First-principles data

Within r2SCAN+rVV10//rev-vdW-DF2, MoSi₂(s) formation via Mo(PF₃)₆(g) + 4 Si₂Cl₆(g) → MoSi₂(s) + 6 SiCl₄(g) + 6 PF₃(g) (remark: this method missed its lab check, putting depositions too far uphill) is found to have a reaction energy without zero-point or thermal corrections of 2.26 eV, a reaction free energy at 200 °C with each gas at 1 bar of -3.21 eV, a reaction free energy at 300 °C with each gas at 1 bar of -4.23 eV and a reaction free energy at 400 °C with each gas at 1 bar of -5.22 eV.
Within r2SCAN+rVV10//rev-vdW-DF2, the reaction Co(iPr-amd)2(g) + 2 SiH3Cl(g) → CoSi2(s) + 4 CH3CCH(g) + 2 CH3CN(g) + 8 H2(g) + N2(g) + 2 HCl(g) (iPr-amd: N,N'-diisopropylacetamidinate) (remark: this method missed its lab check, putting depositions too far uphill) is found to have a reaction energy without zero-point or thermal corrections of 14.27 eV, a reaction free energy at 200 °C with each gas at 1 bar of 2.61 eV, a reaction free energy at 300 °C with each gas at 1 bar of 0.59 eV and a reaction free energy at 400 °C with each gas at 1 bar of -1.43 eV.
Within RPBE//rev-vdW-DF2, the overall reaction 7 Al(CH₃)₃(g) + 1 ZrF₄(g) ⟶ ZrAl₃(s) + 4 AlF(g) + 21 CH₃(g) (remark: this method missed its lab check, putting depositions too far uphill) is found to have a reaction energy without zero-point or thermal corrections of 39.85 eV, a reaction free energy at 200 °C with each gas at 1 bar of 27.13 eV, a reaction free energy at 300 °C with each gas at 1 bar of 24.87 eV and a reaction free energy at 400 °C with each gas at 1 bar of 22.65 eV.
Within RPBE//rev-vdW-DF2, the reaction Ni(iPr-dad)2(g) + 25/2 O2(g) → Ni(s) + 12 CO2(g) + 4 HCN(g) + 13 H2(g) + H2O(g) (iPr-dad: 1,4-diisopropyl-1,4-diazabutadiene) (remark: this method missed its lab check, putting depositions too far uphill) is found to have a reaction energy without zero-point or thermal corrections of -41.49 eV, a reaction free energy at 200 °C with each gas at 1 bar of -54.43 eV, a reaction free energy at 300 °C with each gas at 1 bar of -56.59 eV and a reaction free energy at 400 °C with each gas at 1 bar of -58.79 eV.
the reaction Sc(N(CH3)2)3(g) + SiH4(g) → ScSi(s) + CH3NCH2(g) + 2 HCN(g) + 7/2 H2(g) + 2 CH4(g) was studied in RPBE//rev-vdW-DF2 (remark: this method missed its lab check, putting depositions too far uphill), where its reaction energy without zero-point or thermal corrections equals 2.18 eV, its reaction free energy at 200 °C with each gas at 1 bar equals -2.60 eV, its reaction free energy at 300 °C with each gas at 1 bar equals -3.45 eV and its reaction free energy at 400 °C with each gas at 1 bar equals -4.31 eV.
the reaction 54/13 ZrAl3(s) + Zr(CH3O)(MeCp)2(CH3)(g) → 1/3 Al2O3(s) + 2.949 Al4C3(s) + 67/13 ZrC(s) + 10 H2(g) was studied in r2SCAN+rVV10//rev-vdW-DF2 (remark: this method missed its lab check, putting depositions too far uphill), where its reaction energy without zero-point or thermal corrections equals -6.08 eV, its reaction free energy at 200 °C with each gas at 1 bar equals -12.68 eV, its reaction free energy at 300 °C with each gas at 1 bar equals -13.55 eV and its reaction free energy at 400 °C with each gas at 1 bar equals -14.45 eV.
the reaction 60/13 ZrAl3(s) + [Al(N(CH3)2)3]2(g) → 32/13 Al4C3(s) + 6 AlN(s) + 60/13 ZrC(s) + 18 H2(g) was studied in RPBE//rev-vdW-DF2 (remark: this method missed its lab check, putting depositions too far uphill), where its reaction energy without zero-point or thermal corrections equals -6.61 eV, its reaction free energy at 200 °C with each gas at 1 bar equals -19.45 eV, its reaction free energy at 300 °C with each gas at 1 bar equals -21.25 eV and its reaction free energy at 400 °C with each gas at 1 bar equals -23.11 eV.
the reaction 2 NiCp(NO)(g) + 15/2 Al(CH3)2Cl(g) → Ni2Al3(s) + 2 AlCp(g) + 5/2 AlCl3(g) + 2 CO(g) + 3 H2(g) + N2(g) + 13 CH3(g) was studied in RPBE//rev-vdW-DF2 (remark: this method missed its lab check, putting depositions too far uphill), where its reaction energy without zero-point or thermal corrections equals 21.05 eV, its reaction free energy at 200 °C with each gas at 1 bar equals 10.95 eV, its reaction free energy at 300 °C with each gas at 1 bar equals 9.23 eV and its reaction free energy at 400 °C with each gas at 1 bar equals 7.51 eV.
the reaction Zr(N(CH3)2)3Cp(g) + 2 SiH4(g) → ZrSi2(s) + 3 CH3NCH2(g) + 5/2 C2H4(g) + 3 H2(g) was studied in r2SCAN+rVV10//rev-vdW-DF2 (remark: this method missed its lab check, putting depositions too far uphill), where its reaction energy without zero-point or thermal corrections equals 4.16 eV, its reaction free energy at 200 °C with each gas at 1 bar equals 0.13 eV, its reaction free energy at 300 °C with each gas at 1 bar equals -0.64 eV and its reaction free energy at 400 °C with each gas at 1 bar equals -1.43 eV.
Mo(CH₂CHCHCH₂)₃(g) + 3 H₂(g) → Mo(s) + 6 C₂H₄(g) was studied in optB88-vdW//rev-vdW-DF2 (remark: this method missed its lab check, putting depositions too far uphill), where its reaction energy without zero-point or thermal corrections equals 0.11 eV, its reaction free energy at 200 °C with each gas at 1 bar equals -1.90 eV, its reaction free energy at 300 °C with each gas at 1 bar equals -2.37 eV and its reaction free energy at 400 °C with each gas at 1 bar equals -2.83 eV.
Within r2SCAN+rVV10//rev-vdW-DF2, the reaction TiCpCl3(g) + 3 Al(C2H5)3(g) → TiAl(s) + AlCp(g) + AlCl3(g) + 9 C2H4(g) + 9/2 H2(g) (remark: this method missed its lab check, putting depositions too far uphill) is found to have a reaction energy without zero-point or thermal corrections of 11.04 eV, a reaction free energy at 200 °C with each gas at 1 bar of 2.60 eV, a reaction free energy at 300 °C with each gas at 1 bar of 1.13 eV and a reaction free energy at 400 °C with each gas at 1 bar of -0.34 eV.
Within r2SCAN+rVV10//rev-vdW-DF2, the reaction MoO2Cl2(g) + 5 N2H4(g) → MoN(s) + 7 H2(g) + 9/2 N2(g) + 2 HCl(g) + 2 H2O(g) (remark: this method missed its lab check, putting depositions too far uphill) is found to have a reaction energy without zero-point or thermal corrections of -1.16 eV, a reaction free energy at 200 °C with each gas at 1 bar of -8.85 eV, a reaction free energy at 300 °C with each gas at 1 bar of -10.03 eV and a reaction free energy at 400 °C with each gas at 1 bar of -11.24 eV.
Within r2SCAN+rVV10//rev-vdW-DF2, the reaction Ru(hfac)2(CO)2(g) + BH3(g) → Ru(s) + BH2OC(CF3)(CHC(CF3)(O))(g) + Hhfac(g) + 2 CO(g) (Hhfac: hexafluoroacetylacetone (enol), hfac: hexafluoroacetylacetonate) (remark: this method missed its lab check, putting depositions too far uphill) is found to have a reaction energy without zero-point or thermal corrections of 0.66 eV, a reaction free energy at 200 °C with each gas at 1 bar of -1.04 eV, a reaction free energy at 300 °C with each gas at 1 bar of -1.38 eV and a reaction free energy at 400 °C with each gas at 1 bar of -1.71 eV.
the reaction NbH3Cp2(g) + 2 SiH3N(CH3)2(g) → NbSi2(s) + 2 CpH(g) + 2 CH3NCH2(g) + 9/2 H2(g) was studied in r2SCAN+rVV10//rev-vdW-DF2 (remark: this method missed its lab check, putting depositions too far uphill), where its reaction energy without zero-point or thermal corrections equals 2.72 eV, its reaction free energy at 200 °C with each gas at 1 bar equals -1.09 eV, its reaction free energy at 300 °C with each gas at 1 bar equals -1.80 eV and its reaction free energy at 400 °C with each gas at 1 bar equals -2.51 eV.
Within rev-vdW-DF2, the reaction Pt(acac)2(g) + 3/2 SiH(CH3)3(g) → Pt(s) + 3/2 SiH3OC(CH3)(CHC(CH3)(O))(g) + 1/2 CH3C(CH2)OH(g) + 5/2 C2H4(g) + 1/2 HCHO(g) (acac: acetylacetonate) (remark: this method missed its lab check, putting depositions too far uphill) is found to have a reaction energy without zero-point or thermal corrections of 3.17 eV, a reaction free energy at 200 °C with each gas at 1 bar of 0.97 eV, a reaction free energy at 300 °C with each gas at 1 bar of 0.57 eV and a reaction free energy at 400 °C with each gas at 1 bar of 0.19 eV.
Within rev-vdW-DF2, the reaction 7/4 TiI4(g) + 4 Si2Cl6(g) → TiSi(s) + 3/4 TiCl4(g) + 7 SiCl3I(g) (remark: this method missed its lab check, putting depositions too far uphill) is found to have a reaction energy without zero-point or thermal corrections of 0.49 eV, a reaction free energy at 200 °C with each gas at 1 bar of -0.94 eV, a reaction free energy at 300 °C with each gas at 1 bar of -1.20 eV and a reaction free energy at 400 °C with each gas at 1 bar of -1.45 eV.
the reaction Ru(chd)(CO)3(g) + Al(CH3)3(g) → RuAl(s) + C6H6(g) + 1/4 C2H4(g) + 3 CO(g) + 5/2 CH4(g) (chd: 1,3-cyclohexadiene) was studied in r2SCAN+rVV10//rev-vdW-DF2 (remark: this method missed its lab check, putting depositions too far uphill), where its reaction energy without zero-point or thermal corrections equals -0.03 eV, its reaction free energy at 200 °C with each gas at 1 bar equals -3.04 eV, its reaction free energy at 300 °C with each gas at 1 bar equals -3.62 eV and its reaction free energy at 400 °C with each gas at 1 bar equals -4.19 eV.
the reaction 2 Mo(CO)6(g) + 3/2 (CH3)2NNH2(g) → Mo2N(s) + 3/2 HN(CH3)2(g) + 12 CO(g) + 1/2 NH3(g) was studied in rev-vdW-DF2 (remark: this method missed its lab check, putting depositions too far uphill), where its reaction energy without zero-point or thermal corrections equals 7.61 eV, its reaction free energy at 200 °C with each gas at 1 bar equals -0.38 eV, its reaction free energy at 300 °C with each gas at 1 bar equals -1.89 eV and its reaction free energy at 400 °C with each gas at 1 bar equals -3.38 eV.
Within optB88-vdW//rev-vdW-DF2, the overall reaction WCl₅(g) + (5/2) HCOOH(g) = W(s) + (5/2) CO₂(g) + 5 HCl(g) (remark: this method missed its lab check, putting depositions too far uphill) is found to have a reaction energy without zero-point or thermal corrections of 0.99 eV, a reaction free energy at 200 °C with each gas at 1 bar of -1.80 eV, a reaction free energy at 300 °C with each gas at 1 bar of -2.28 eV and a reaction free energy at 400 °C with each gas at 1 bar of -2.77 eV.
the reaction Ni(dmap)2(g) + 3 Al(CH3)3(g) → NiAl(s) + 2 Al(dmap)(CH3)2(g) + 5 CH3(g) (dmap: 1-dimethylamino-2-propoxide) was studied in r2SCAN+rVV10//rev-vdW-DF2 (remark: this method missed its lab check, putting depositions too far uphill), where its reaction energy without zero-point or thermal corrections equals 2.60 eV, its reaction free energy at 200 °C with each gas at 1 bar equals 0.44 eV, its reaction free energy at 300 °C with each gas at 1 bar equals 0.06 eV and its reaction free energy at 400 °C with each gas at 1 bar equals -0.31 eV.
Within optB88-vdW//rev-vdW-DF2, the reaction Cu(acac)2(g) → Cu(s) + 3/2 Hacac(g) + 1/2 CH2CO(g) + 1/2 C2H2(g) + 1/2 CO(g) (Hacac: acetylacetone (enol), acac: acetylacetonate) (remark: this method missed its lab check, putting depositions too far uphill) is found to have a reaction energy without zero-point or thermal corrections of 1.74 eV, a reaction free energy at 200 °C with each gas at 1 bar of -0.01 eV, a reaction free energy at 300 °C with each gas at 1 bar of -0.33 eV and a reaction free energy at 400 °C with each gas at 1 bar of -0.65 eV.
the gas-to-solid reaction forming one TiSi₂(s) from TiF₄(g) and 4 SiH₃CH₃(g), with 2 SiF₂(g), 4 H₂(g) and 4 CH₄(g) as by-products was studied in rev-vdW-DF2 (remark: this method missed its lab check, putting depositions too far uphill), where its reaction energy without zero-point or thermal corrections equals 0.46 eV, its reaction free energy at 200 °C with each gas at 1 bar equals -2.21 eV, its reaction free energy at 300 °C with each gas at 1 bar equals -2.75 eV and its reaction free energy at 400 °C with each gas at 1 bar equals -3.30 eV.
Within r2SCAN+rVV10//rev-vdW-DF2, the reaction TaI5(g) + 3/2 [AlI3]2(g) + 7 H2(g) → Al3Ta(s) + 14 HI(g) (remark: this method missed its lab check, putting depositions too far uphill) is found to have a reaction energy without zero-point or thermal corrections of 12.30 eV, a reaction free energy at 200 °C with each gas at 1 bar of 8.64 eV, a reaction free energy at 300 °C with each gas at 1 bar of 7.98 eV and a reaction free energy at 400 °C with each gas at 1 bar of 7.32 eV.
Within RPBE//rev-vdW-DF2, the reaction 8 HfN(s) + Hf(N(CH3)2)4(g) → 3 Hf3N4(s) + 2 C(s) + 6 CH4(g) (remark: this method missed its lab check, putting depositions too far uphill) is found to have a reaction energy without zero-point or thermal corrections of -5.76 eV, a reaction free energy at 200 °C with each gas at 1 bar of -8.80 eV, a reaction free energy at 300 °C with each gas at 1 bar of -9.34 eV and a reaction free energy at 400 °C with each gas at 1 bar of -9.85 eV.